Simulation summary

With PBEsol on HSE06 geometries, we obtain for Zn on B's site in c-BN (charge +1, spin 1, about C3v symmetry, nucleus: B with 4 N at 1.56 to 1.57 Å, 2.78 Å from the atom with the most spin, mean of 6 alike) a ¹¹B isotropic HFCC of -1.27 MHz, a dipolar hyperfine coupling T of ¹¹B (A∥ = a_iso + 2T) of 0.18 MHz, a nuclear quadrupole coupling constant of ¹¹B of -0.08 MHz and a N↑ − N↓ in the atom's Voronoi cell of -0.001 electrons.